- Na2LaScSeS3 (space group Pm): r2SCAN+SOC average volume per atom 23.6 A^3/atom
- Ti2SSeTe2 (space group Imm2): PBEsol lowest optical phonon frequency at Γ (imaginary shown as negative) 62.00 cm^-1
- Sc3Au2Sn3 (space group P-62m): PET-OMat-S (machine-learned potential) B_0 82 GPa
- IrCuAl2 (space group Fm-3m): PBEsol (remark: without LO-TO splitting) highest-frequency Γ mode without LO–TO splitting 321 cm^-1